First-principles data

r2SCAN+rVV10 predicts that the reaction O-H* + HfCl4 → O-HfCl3* + HCl at a full inhibitor layer of butanethiol (bound by BuSH + OH* → C4H9S* + H2O; 3.3 per nm²), less one molecule per cell, on amorphous HfO2 with 6.7 OH/nm² (1.19 nm² cell) (remark: not checked against measurements; one patch of a glass that a learned potential made; the separated products may be too high) has a reaction energy (from the separated reactants to the separated products) of -0.58 eV.

r2SCAN+rVV10 gives the removal of one surface atom as ZnF2(g) on amorphous InGaZnO4 with OH (rearranged, 5.2 HF adsorbed per nm²) (1.16 nm² cell) (remark: not checked against measurements; a rebuilt layer, which a real surface needn't reach; an upper bound; one patch of a glass that a learned potential made) a removal energy (at the easiest site found, with any ligands taken from the surface) of 3.69 eV.

DFT-PBEsol gives Y-substituted Al0.67Sc0.33N in the zinc blende structure, with an Y cation site fraction of 12.5% (stress-free, one quasi-random Al26Sc16Y6N48 cell) (remark: not checked against measurements) an energy relative to the wurtzite phase of 143.5 meV per formula unit.

DFT-HSE06 predicts that oxygen vacancy near the a-ZrO2/a-Al2O3 interface (4.1 Å into the amorphous ZrO2 from interface 2, at a site bonded to 3 Zr, Fermi level at the VBM of amorphous ZrO2, against O2 molecules) (remark: one site in one model; not converged with the cell's size; a lower structure may be missing; not checked against measurements) has a formation energy (charge +2) of -2.94 eV.

PBEsol on HSE06 geometries predicts that a Si dangling bond (backed by two Si and one O) (charge -1; at the Si/SiO2 interface at the channel's lower face; nearest its centre are Si at 0.0 Å, O at 1.7 Å and Si at 2.4 Å) in a stack of HfO2/nitrided SiO2/Si(001) (remark: atoms' shifts narrowly missed their lab check; one small model of the interface) has an initial-state Si 2p binding-energy shift caused by the defect (one atom 4.1 Å from the defect's centre) of -0.15 eV and an initial-state O 1s binding-energy shift caused by the defect (one atom 4.2 Å from the defect's centre) of -0.13 eV.

rev-vdW-DF2 gives adsorbed CHCCHCHCCH on Ru(10-11) a shortest bond from adsorbate C to surface Ru of 2.03 Å and a longest C-C bond length within the adsorbate of 1.44 Å.

r2SCAN ΔSCF on HSE06 geometries gives an N atom (bonded to 4 Ga at 1.94 to 1.95 Å; 1.0 Å into the GaN from the interface at the N face (000-1) of GaN) in a stack of fully strained Al0.5Ga0.5N epilayer on GaN(0001) (remark: atoms' shifts narrowly missed their lab check; one small model of the interface; the alloy is an ordered stand-in) a core-level N 1s binding-energy shift (relative to the mean line inside the GaN) of -0.09 eV.

DFT-PBEsol predicts that the band of the antisymmetric C-H stretch of CH3 bonded to N (the higher in wavenumber of 2 such; 3 modes per cell) at the reacting site before the step O-H* + O-Hf(NEtMe)3* → (O)2Hf(NEtMe)2* + HNEtMe (earlier: Hf(NEtMe)4 binds at O-H and loses NEtMe as HNEtMe) on amorphous SiO2 with 4.1 OH/nm² (1.5 nm² cell) (remark: such values missed their lab check in r2SCAN+rVV10; one small patch, and a learned potential made the glass) has a harmonic wavenumber (intensity-weighted mean) of 3006 cm-1.

DFT-HSE06 predicts that Ni on Mo's site in free-standing monolayer 2H-MoSe2 (remark: a hybrid suits the metal reservoir poorly; a lower bound, as the guest's own compounds aren't counted; not checked against measurements) has a formation energy when neutral (Mo-rich, with Ni from fcc Ni) of 4.01 eV and a formation energy when neutral (Se-rich, with Ni from fcc Ni) of 1.70 eV.

r2SCAN-D4//ωB97X-D3(BJ) gives the gas-phase dissociative ionization e⁻ + MoCl5(SH) → MoCl5⁺ + SH + 2 e⁻ (remark: not checked against measurements) a thermochemical threshold energy at 0 K of 9.84 eV.

r2SCAN+rVV10 on r2SCAN geometries predicts that cleavage along a (111) plane doped with Ge at Ag sites in Ag [#225] (3.42 Ge per nm² or 1 per 4 primitive cells of the plane, neutral cell, cut between atomic planes 2.37 Å apart) (remark: not checked against measurements) has a change in the rigid work of separation per Ge atom (from the pure crystal's) of -0.39 eV, a peak traction (in rigid separation, estimated at r2SCAN's peak opening) of 12.7 GPa and a relative change in the peak traction (from the pure crystal's, estimated at r2SCAN's peak opening) of -8.9 %.

DFT-r2SCAN gives an O atom (neighbours Ga at 1.86 Å (which has 4 O), In at 2.14 Å (5 O), In at 2.24 Å (7 O), In at 2.26 Å (4 O); 2.97 Å from the defect) at an O vacancy (charge +1; the missing O was bonded to 2 In and 1 Ga; nearest metals In at 1.8 Å, In at 2.1 Å, Ga at 2.6 Å, Ga at 3.2 Å and Ga at 3.4 Å) in amorphous In-Ga oxide (In:Ga = 2:1) (remark: not checked against measurements; a learned potential made the glass; this form is never the stable one in HSE06) an isotropic ¹⁷O hyperfine coupling of -44.4 MHz, a principal ¹⁷O hyperfine value (smallest in size) of -37.1 MHz, a principal ¹⁷O hyperfine value (middle in size) of -37.3 MHz and a principal ¹⁷O hyperfine value (largest in size) of -58.9 MHz.